{"formula": "Nb(CH3)3Cl2 + SiF2 → Nb(SiClF2)(CH3)3Cl (insertion, gas phase)", "xc": "ωB97X-D3(BJ)", "reaction entropy change ΔS at 298 K and a pressure of 1 bar [J/(mol K)]": -175.9, "zero-point energy correction to the reaction enthalpy [kJ/mol]": 7.6}
{"formula": "a-InGaZnO4 terminated by OH at an areal density of 6.9 nm⁻²", "case": "band of the Si-O stretch of O bonded to Ga and Si (one mode per cell) at the reacting site before the step O-H* + O-SiH2(NEt2)* → (O)2SiH2* + HNEt2 (earlier: SiH2(NEt2)2 binds at O-H and loses NEt2 as HNEt2), 1.2 nm² cell", "xc": "rev-vdW-DF2", "remark": "such values missed their lab check in r2SCAN+rVV10; one small patch, and a learned potential made the glass", "band position (harmonic approximation) [1/cm]": 936}
{"formula": "aluminum nitride", "case": "Hf_{Al}–Ti_{Al}, charge +1, spin 1/2, about Cs symmetry, nucleus: Al with 4 N at 1.87 to 1.91 Å, 2.96 Å from the atom with the most spin, mean of 2 alike", "xc": "DFT-HSE06", "remark": "the isotropic part lacks core polarization", "²⁷Al isotropic hyperfine coupling constant [MHz]": 3.60, "b(²⁷Al) = (A∥ − A_iso)/2 [MHz]": 0.64}
{"formula": "H2* → 2 H* on aluminum/iridium-terminated IrAl(110) precovered with 8.8 chlorine atoms per square nanometre", "case": "1.02 nm² cell", "xc": "optB88-vdW//rev-vdW-DF2", "remark": "the same calculation in rev-vdW-DF2 missed its lab check on clean surfaces' barriers; the surface itself rearranges; the barrier may be too low, as DFT didn't follow the whole path", "activation energy of the reverse reaction from the separately adsorbed products [eV]": 1.92}
{"formula": "GaAlAs2 (P-4m2) with Si on 12.5% of the Al sites (1.4×10²¹ cm⁻³)", "case": "ordered alloy, periodic array of neutral dopants, at the undoped r2SCAN lattice, no spin-orbit coupling", "xc": "TASK on r2SCAN geometries", "remark": "not checked against measurements", "number of conduction-band electrons per donor": 1}
{"formula": "reaction RhCp(CO)* → Rh(Cp)* + CO* on Rh(100)", "xc": "RPBE//rev-vdW-DF2", "remark": "this method puts whole depositions too far uphill; a ligand is bound by another atom than usual; an adsorbate's ring lies on the surface, and has nearly left its metal", "ΔEr (each adsorbed species calculated separately) [eV]": -0.85}
{"formula": "O vacancy in amorphous In–W–O with a cation ratio In:W of 14:1", "case": "mean over sites", "xc": "DFT-HSE06", "remark": "a learned potential made the glass; not checked against measurements", "minimum single-hop barrier for vacancy migration, q = +2 [eV]": 0.60}
{"formula": "titanium", "sg": "P6_3/mmc", "case": "Pd_{Ti}", "xc": "optB86b-vdW on r2SCAN geometries", "remark": "not checked against measurements", "E_sol(Pd) vs. bulk Pd [eV]": -0.90}